[optB88-vdW//rev-vdW-DF2] Al(acac)* → Al* + acac* on the Cu(111) surface, acac: acetylacetonate (remark: this method puts whole depositions too far uphill): reaction energy for separately adsorbed reactants and products = 2.32 eV
[ωB97M-V//r2SCAN+rVV10] amorphous Si3N4 with 4.3 F and 4.3 NH per nm², reaction F* + HfCp(NMe2)3 → NMe2* + Hf(C5H5)F(NMe2)2 (HfCp(NMe2)3 = (cyclopentadienyl)tris(dimethylamido)hafnium), 1.16 nm² cell (remark: not checked against measurements; its edge-sharing tetrahedra may be unusually reactive; one patch of a glass that a learned potential made; the product isn't quite the equation's; the slab has a lower form): overall reaction energy, separated reactants to separated products = -0.69 eV